* Ag2HgSnS4 (space group I-42m), uniaxial strain ∥ [001]: +0.5%: MACE-MPA-0 (machine-learned potential) energy relative to the unstrained cell 0.043 meV/atom, uniaxial stress, positive in tension 0.113 GPa
* Pb4Hg2Se4TeS (space group Cm): r2SCAN+rVV10 volume 33 Å³ per atom
* VRh (space group Cmmm), biaxial ε∥ = +4.5%, (100) plane: DFT-HSE06 calculated band gap 0.0 eV
* WSe3 (space group Im-3), -3% biaxial strain in (001), no Poisson relaxation: MACE-MPA-0 (machine-learned potential) energy relative to the unstrained cell 22.45 meV/atom, mean in-plane stress, positive in tension -5.919 GPa